DFT results

- orthorhombic Pt$_2$Nb$_2$GeSi (#26): PET-OMat-S (machine-learned potential) volume 15.9 Å³/atom